Simulation summary

Ti2SnN (space group P6_3/mmc), under biaxial strain of -1% in the (0001) plane | r2SCAN | a-axis lattice constant: 3.126 angstrom | length of lattice vector c: 13.59 angstrom | crystal density: 6.596 g cm⁻³ | average nearest-neighbor distance ⟨d_NN⟩: 2.316 angstrom | d_min(N–first shell): 2.114 angstrom | distance from N to its farthest first-shell neighbor: 2.114 angstrom
CuTlTe2 (space group P-4m2) | BEEF-vdW | lowest optical phonon frequency at Γ (imaginary shown as negative): 30.53 1/cm
RhAlCu2 (space group Pmm2), -1% biaxial strain in the (001) plane | optPBE-vdW | mean density of states in a window of roughly ±0.2 eV centred on E_F: 0.425 states/eV per atom | strain energy E_s: 2.177 meV atom⁻¹ | ⟨σ_∥⟩ (tension positive): -2.488 GPa
Sb2S2Se (space group R-3m) | r2SCAN+D4 | average electron effective mass: 0.20 m₀
gamma′-TiCo3 | LDA | mean density of states in a window of roughly ±0.2 eV centred on E_F: 1.369 states/eV per atom | average Fermi velocity: 2.413 10⁵ m/s | largest local magnetic moment (spin contribution): 0.000 μ_B
Ge2Se5 (space group C2/m) | HSE06 | crystal density: 4.724 g cm⁻³ | average nearest-neighbor distance ⟨d_NN⟩: 2.448 angstrom | a-axis lattice constant: 13.30 angstrom | lattice parameter b: 3.755 angstrom | length of lattice vector c: 9.062 angstrom | conventional unit cell angle β: 122.9 °
Be8Ta3Ti (space group Fmmm) | PBEsol | Debye characteristic temperature from elastic data: 612.8 K
Sr5Bi2OTe (space group P4/mmm), 4.5 GPa | r2SCAN | dilatation ΔV/V: -9.008 %
InAl4BP6 (space group Cm) | r2SCAN+rVV10 (remark: doubtful: it includes the strain energy of another functional's geometry) | enthalpy of formation: -0.5 eV/atom
ordered ScZn2.5Hg0.5 (space group Amm2) | r2SCAN | mean density of states in a window of roughly ±0.2 eV centred on E_F: 0.452 states/eV per atom
Si7Ge2Sn5 (space group R3m), 4 GPa | HSE06 | calculated smallest direct gap: 0.538 eV
AlGa3S4Cl4 (space group Cm) | r2SCAN+D3(BJ) | calculated smallest direct gap: 3.827 eV
Pt2GeSi2 (space group P6_3/mmc) | MACE-MPA-0 (machine-learned potential) | lowest optical phonon frequency at Γ (imaginary shown as negative): 45.59 1/cm
MoCoPt2 (space group P4/mmm) | MACE-MPA-0 (machine-learned potential) | enthalpy of formation: -0.1 eV/atom
BaSrHgSi (space group F-43m) | r2SCAN+rVV10 | calculated VBM–CBM gap: 0.2 eV
CaAu2GeS2Se2 (space group C2), under biaxial strain of -2.4% in the (100) plane | MACE-MPA-0+D3(BJ) (machine-learned potential) | strain energy E_s: 3.069 meV atom⁻¹ | ⟨σ_∥⟩ (tension positive): -0.879 GPa
NbMnRuGa (space group F-43m), under biaxial strain of -1.5% in the (001) plane | TM | net magnetization: 0.2 μ_B/atom
MnCu2SO6 (space group R3) | HSE06 (remark: doubtful) | largest local magnetic moment (spin contribution): 4.502 μ_B
RuCo3Si8 (space group Cmmm) | GFN1-xTB (tight binding) | volume per atom: 14 Å³/atom
Sn3SiS4Se4 (space group P2/m), (100)-plane biaxial strain: +1.5%, cell clamped out of plane | HLE17 | calculated smallest direct gap: 1.254 eV
RbMgCrI6 (space group P312) | PBEsol | volume per atom: 41 Å³/atom
UCr2 (space group Fd-3m) | PBEsol (remark: doubtful: the cell is unstable against strain in DFT) | single-crystal elastic constant C11: 217.0 GPa | single-crystal elastic constant C12: 191.3 GPa | single-crystal elastic constant C44: -32.24 GPa
BaIrGeO6 (space group P312), under biaxial strain of +1% in the (0001) plane | rSCAN | net magnetization: 0.0 μ_B/atom
ZrOsCoGa (space group F-43m) | PET-OMat-S (machine-learned potential) | longitudinal sound speed in the polycrystalline material: 4.952 km/s | v_t (polycrystal): 2.486 km/s | Debye characteristic temperature from elastic data: 336.1 K